Simulation summary

| Compound | System | Theory | Remark | Result |
|---|---|---|---|---|
| amorphous InGaZnO4 with a low mass density of 5.24 g cm⁻³ | Ga atom (bonded to 4 O; 3.80 Å from the defect) at interstitial H (charge -1; as a hydroxyl; nearest metals Zn at 2.5 Å, In at 2.5 Å, In at 2.6 Å, Zn at 2.6 Å and In at 3.6 Å) | HSE06 on r²SCAN geometries | such values missed their lab check; a learned potential made the glass; metals trap two of the electrons, and in HSE06 such forms are almost never as stable as charge +1; includes a lasting rearrangement of the glass | quadrupole coupling C_Q of ⁷¹Ga 15.2 MHz |
| amorphous InGaO_x (In/Ga = 1/5) | Ga atom (bonded to 5 O; to 4 O without the defect; 3.32 Å from the defect) at an O vacancy holding one H (charge +1; as H on metal; the missing O was bonded to 3 Ga; nearest metals Ga at 2.0 Å, Ga at 2.2 Å, Ga at 2.7 Å, Ga at 3.0 Å and Ga at 3.3 Å) | LAK on r²SCAN geometries | such values missed their lab check; a learned potential made the glass; includes a lasting rearrangement of the glass | quadrupole coupling C_Q of ⁷¹Ga 13.5 MHz |
| a-In–Ga–Zn–O with cation ratio In:Ga:Zn = 10:1:1 | Ga atom (bonded to 4 O; 2.35 Å from the defect) at interstitial H (charge +1; as a hydroxyl; nearest metals Ga at 2.4 Å, In at 2.6 Å, In at 2.9 Å, In at 3.1 Å and In at 3.3 Å) | HSE06 on r²SCAN geometries | such values missed their lab check; a learned potential made the glass; includes a lasting rearrangement of the glass | quadrupole coupling C_Q of ⁷¹Ga 19.2 MHz |
| a-In–Ga–Zn–O with cation ratio In:Ga:Zn = 1:3:2 | Ga atom (bonded to 4 O; 3.96 Å from the defect) at an O vacancy holding two H (charge 0; as two H on metals; the missing O was bonded to 2 Ga and 1 Zn; nearest metals Ga at 1.7 Å, Zn at 2.0 Å, Ga at 2.0 Å, Ga at 3.1 Å and In at 3.4 Å) | DFT-r2SCAN | such values missed their lab check; a learned potential made the glass | quadrupole coupling C_Q of ⁷¹Ga 18.1 MHz; field-gradient asymmetry η 0.43 |
| Ga2O3 (amorphous) | Ga atom (bonded to 6 O; 3.77 Å from the defect) at interstitial H (charge -1; as H on metal; nearest metals Ga at 1.6 Å, Ga at 2.1 Å, Ga at 2.8 Å, Ga at 2.8 Å and Ga at 3.5 Å) | LAK on r²SCAN geometries | such values missed their lab check; a learned potential made the glass; usually not the lowest form at this charge; the sign means little, as η is near 1 | quadrupole coupling C_Q of ⁷¹Ga -18.3 MHz |
| a-In–Ga–Zn–O with cation ratio In:Ga:Zn = 1:1:4 | Ga atom (bonded to 4 O; 3.19 Å from the defect) at interstitial H (charge -1; as H on metal; nearest metals Zn at 1.6 Å, Zn at 1.7 Å, Zn at 2.9 Å, Ga at 3.2 Å and In at 3.5 Å) | LAK on r²SCAN geometries | such values missed their lab check; a learned potential made the glass; usually not the lowest form at this charge; includes a lasting rearrangement of the glass | quadrupole coupling C_Q of ⁷¹Ga 19.5 MHz |
| a-In–Ga–Zn–O with cation ratio In:Ga:Zn = 5:1:3 | Ga atom (bonded to 4 O at 1.81 to 1.92 Å), defect-free, quenched sample 3 | LAK on r²SCAN geometries | such values missed their lab check; a learned potential made the glass | quadrupole coupling C_Q of ⁷¹Ga 17.2 MHz |
| amorphous GaZnO_x (Ga/Zn = 5/1) | Ga atom (bonded to 5 O; 3.72 Å from the defect) at an O vacancy holding two H (charge 0; as two H on metals; the missing O was bonded to 3 Ga; nearest metals Ga at 1.6 Å, Ga at 2.0 Å, Ga at 2.1 Å, Ga at 3.5 Å and Ga at 3.5 Å) | HSE06 on r²SCAN geometries | such values missed their lab check; a learned potential made the glass | quadrupole coupling C_Q of ⁷¹Ga 12.1 MHz |
| a-In–Ga–Zn–O with cation ratio In:Ga:Zn = 2:2:1 | Ga atom (bonded to 4 O; 3.35 Å from the defect) at interstitial H (charge -1; as a hydroxyl; nearest metals Ga at 2.7 Å, Zn at 2.7 Å, In at 2.9 Å, In at 2.9 Å and In at 3.1 Å) | HSE06 on r²SCAN geometries | such values missed their lab check; a learned potential made the glass; metals trap two of the electrons, and in HSE06 such forms are almost never as stable as charge +1 | quadrupole coupling C_Q of ⁷¹Ga -14.5 MHz |
| amorphous In-Ga-Zn oxide (In:Ga:Zn = 1:2:1) | Ga atom (bonded to 4 O; 3.42 Å from the defect) at interstitial H (charge +1; as a hydroxyl; nearest metals In at 2.7 Å, Ga at 2.9 Å, In at 2.9 Å, Ga at 3.2 Å and Ga at 3.3 Å) | DFT-r2SCAN | such values missed their lab check; a learned potential made the glass; includes a lasting rearrangement of the glass | quadrupole coupling C_Q of ⁷¹Ga 9.6 MHz; field-gradient asymmetry η 0.19 |
| amorphous InGaO_x (In/Ga = 1/1) | Ga atom (neighbours O at 1.81, 1.87, 1.99 and 2.08 Å; H at 1.59 Å; nearest metal Ga at 3.04 Å; 1.58 Å from the defect) at an O vacancy holding one H (charge -1; as H on metal; the missing O was bonded to 3 In and 1 Ga; nearest metals Ga at 1.7 Å, In at 1.8 Å, In at 2.5 Å, Ga at 3.6 Å and Ga at 3.7 Å) | DFT-r2SCAN | such values missed their lab check; a learned potential made the glass; metals trap two of the electrons, and in HSE06 such forms are almost never as stable as charge +1; the sign means little, as η is near 1 | quadrupole coupling C_Q of ⁷¹Ga 15.5 MHz; field-gradient asymmetry η 0.92 |
| a-In–Ga–Zn–O with cation ratio In:Ga:Zn = 2:1:1 | Ga atom (with a share of the trapped electrons; neighbours O at 1.84, 1.87 and 1.93 Å; nearest metal In at 2.81 Å; 1.62 Å from the defect) at an O vacancy (charge 0; the missing O was bonded to 2 In and 1 Ga; nearest metals Ga at 1.6 Å, In at 1.9 Å, In at 2.6 Å, Zn at 2.7 Å and Zn at 2.9 Å) | DFT-r2SCAN | such values missed their lab check; a learned potential made the glass | quadrupole coupling C_Q of ⁷¹Ga 13.7 MHz; field-gradient asymmetry η 0.85 |